DFT results

Calculations on TaVW (Imma) with r²SCAN yield a Re(ε) at 633 nm of 13 and an imaginary permittivity ε″ at 633 nm of 38.
Calculations on Ca2YMg6 (P6/mmm) with r²SCAN yield a density of states at the Fermi level of 0.78 per eV per atom.
With r²SCAN, we obtain for Zr3Ir2Sn3 (P-62m) a ρ × λ (worst axis) of 17.2 ×10⁻¹⁶ Ω m².
Calculations on Ti2Pd3 (C2/m) with r²SCAN yield a density of states at the Fermi level of 0.75 per eV per atom.
With r²SCAN, we obtain for Sr2ZrIrO6 (I4/m) an imaginary dielectric function ε_2 (interband only) at 3 eV of 1.1 and an imaginary dielectric function ε_2 (interband only) at 5 eV of 1.7.
Calculations on LaCdAsO (P4/nmm) with r²SCAN yield an electron DOS effective mass of 0.59 m_e, a N_c at 300 K of 1.1e+19 cm⁻³, a spacing of the two lowest CBs of 0.00 eV, a m_h* of 0.44 m_e, a valence-band density-of-states effective mass of 1.4 m_e and a hole effective density of states (Nv) at 300 K of 4.3e+19 cm⁻³.
With r²SCAN, we obtain for CaCuSn2 (Cmcm) a perceptual lightness L* of 78, a colour parameter a* of 3, a b* coordinate in CIELAB colour space of -6 and a colour coordinate C* (CIELAB) of 6.
Calculations on CaAgSeI (R-3m) with r²SCAN+rVV10 yield an energy separation ΔE to the next valence band of 0.00 eV.
With r²SCAN, we obtain for Li2CaAl2Ge2 (R-3m) a plasma energy ħω_p of 2.21 eV, a Fermi velocity v_F (rms) of 5.25 ×10⁵ m/s, a figure of merit ρ_0λ of 56.8 ×10⁻¹⁶ Ω m², a plasma frequency along the direction where it is lowest of 1.86 eV, a plasma frequency along the direction where it is highest of 2.37 eV and a ρ_0λ along the best axis of 47.0 ×10⁻¹⁶ Ω m².
With r²SCAN+U, we obtain for RbFeP3O9 (P1) a volume per atom of 16.0 A^3/atom.
With HSE06, we obtain for KYHgS3 (Cmcm) a calculated E_gap of 2.89 eV.
Calculations on Nb2Mn3Ni (R-3m) with r²SCAN yield a volume per atom of 14.2 A^3/atom.
With r²SCAN, we obtain for Ga3Ge (P63/mmc) a mean Bader charge on gallium atoms of 0.08 e and a mean Bader charge on germanium atoms of -0.24 e.
With r²SCAN, we obtain for Nb3Ru2Au (P4/mmm) a ρ × λ (worst axis) of 28.8 ×10⁻¹⁶ Ω m².
With r²SCAN, we obtain for Hf2PdPt (Pmn21) a plasma energy ħω_p of 3.01 eV, a Fermi velocity v_F (rms) of 3.31 ×10⁵ m/s, a figure of merit ρ_0λ of 19.3 ×10⁻¹⁶ Ω m², a plasma frequency along the direction where it is lowest of 2.96 eV, a plasma frequency along the direction where it is highest of 3.05 eV and a ρ_0λ along the best axis of 18.8 ×10⁻¹⁶ Ω m².
Calculations on K3LiU2Te6 (C2/m) with r²SCAN+rVV10 yield an occupied Te 5s band center relative to the Fermi level of -10.51 eV, a number of electrons in occupied 5p states per Te atom of 4.7 and an occupied Te 5p band center relative to the Fermi level of -2.09 eV.